DFT results

Q: What does r2SCAN+U give for Na3VF6 (P21/c)?
A: The F_vib including zero-point energy at 50 K is 47 meV atom⁻¹, the F_vib including zero-point energy at 100 K is 45 meV atom⁻¹, the F_vib including zero-point energy at 200 K is 32 meV atom⁻¹, the F_vib including zero-point energy at 298 K is 9 meV atom⁻¹, the F_vib including zero-point energy at 600 K is -99 meV atom⁻¹ and the F_vib including zero-point energy at 1000 K is -300 meV atom⁻¹.

Task: estimate the HSE06+SOC result for holes in orthorhombic CsLaZnTe3 (Cmcm).
Answer: thermoelectric power at 600 K and a carrier density of 1e+18 cm⁻³ 577 μV K⁻¹, thermoelectric power at 600 K and a carrier density of 1e+19 cm⁻³ 381 μV K⁻¹, thermoelectric power at 600 K and a carrier density of 1e+20 cm⁻³ 201 μV K⁻¹ and thermoelectric power at 600 K and a carrier density of 1e+21 cm⁻³ 68 μV K⁻¹

Task: estimate the r2SCAN+SOC result for conduction-band electrons in Cs2AgBiCl6 double perovskite (Fm-3m).
Answer: peak relaxation-time-normalized power factor at 300 K 14 ×10¹⁰ W/(m K² s), peak relaxation-time-normalized power factor at 600 K 25 ×10¹⁰ W/(m K² s) and peak relaxation-time-normalized power factor at 900 K 27 ×10¹⁰ W/(m K² s)

Q: What does HSE06+SOC give for electrons in In4As3P (Pmm2)?
A: The thermoelectric power at 900 K and a carrier density of 1e+18 cm⁻³ is -250 μV K⁻¹ and the thermoelectric power at 900 K and a carrier density of 1e+19 cm⁻³ is -110 μV K⁻¹.

Q: What does HSE06+SOC give for conduction-band electrons in rhombohedral ordered MgSe0.5S0.5 (R-3m)?
A: The thermoelectric power at 900 K and a carrier density of 1e+18 cm⁻³ is -586 μV K⁻¹, the thermoelectric power at 900 K and a carrier density of 1e+19 cm⁻³ is -388 μV K⁻¹, the thermoelectric power at 900 K and a carrier density of 1e+20 cm⁻³ is -200 μV K⁻¹ and the thermoelectric power at 900 K and a carrier density of 1e+21 cm⁻³ is -65 μV K⁻¹.

Q: What does DFT (r2SCAN) give for hexagonal ScZrN (P-6m2)?
A: The ωp is 2.2 eV, the root mean square electron velocity on the Fermi surface is 0.31 ×10⁶ m/s, the logarithmic average phonon frequency ω_log is 12 meV, the ħω̄_2 is 22 meV, the product λ⟨ω²⟩ of electron-phonon coupling strength and mean-square phonon energy is 160 meV² and the λ-weighted median phonon energy is 11 meV.

Task: estimate the r2SCAN+U result for Ni2V2O7 (P21/c).
Answer: nearest-neighbour V–O distance 1.64 Å and nearest-neighbour Ni–O distance 2.00 Å

Q: What does DFT (r2SCAN) give for tetragonal BaMgAgGe2 (I-4m2)?
A: The electrical resistivity along the a axis at 300 K is 17 uOhm cm and the ρ (I ∥ c) at 300 K is 21 uOhm cm.

Q: What does DFT (r2SCAN) give for hexagonal Li2O2?
A: The phonon cut-off frequency ν_max is 835 cm^-1, the phonon band center is 403 cm^-1, the TD derived from the average phonon frequency is 774 K, the largest phonon band gap is 102 cm^-1, the ZPVE is 75.0 meV atom⁻¹ and the cV(298 K) is 1.59 J/g·K.

Q: What does r2SCAN+rVV10 and r2SCAN give for BiGeTe3 (P-31m)?
A: The hole Fröhlich coupling constant is 0.698, the h⁺ polaron binding energy is 10 meV, the hole effective mass including the polaron correction is 0.44 m0 and the mean LO phonon frequency ωLO is 14 meV.

Task: estimate the r2SCAN+rVV10 result for orthorhombic K2PtSe2 (Immm).
Answer: mean on-site interatomic force constant (IFC) for K 33 N/m, mean on-site interatomic force constant (IFC) for Pt 200 N/m and mean on-site interatomic force constant (IFC) for Se 123 N/m

Q: What does DFT (r2SCAN) give for orthorhombic CaTi2SnO6 (Amm2) (remark: without LO-TO splitting)?
A: The ω_max(Γ) is 836 cm^-1.

Q: What does DFT (r2SCAN) give for the Y 3d core level of CrB-type YGe (Cmcm) (reference: yttrium, in space group 194)?
A: The electron binding energy with the Fermi level taken as zero is 155.82 eV, the core-level shift (CLS) is 0.02 eV, the initial-state contribution to the binding energy shift is -0.14 eV and the final-state contribution to the CLS is 0.16 eV.

Q: What does DFT (r2SCAN) give for rhombohedral Gd3YO6 (R-3) (calculated at 600 K)?
A: The median mean free path of heat carriers is 49 nm, the median speed of heat-carrying phonons is 2.7 km/s and the median heat-carrier lifetime is 17 ps.

Q: What does r2SCAN+rVV10 give for tetragonal Cs2SeBr4 (I4/mmm)?
A: The cV(298 K) is 0.258 J/g·K.

Q: What does DFT (r2SCAN) give for orthorhombic ordered Hf0.5Zr0.5O2 (Cmmm)?
A: The root-mean-square displacement of Hf along one axis at 0 K is 0.028 Å, the root-mean-square displacement of Zr along one axis at 0 K is 0.033 Å and the root-mean-square displacement of O along one axis at 0 K is 0.055 Å.